DFT results

Q: What does GGA-PBEsol give for Gd₃NbO₇ (space group C222₁, orthorhombic) (at 15 gigapascals)?
A: The longest distance from Gd to its first shell of neighbours is 2.513 Å and the change in volume is -8.376 %.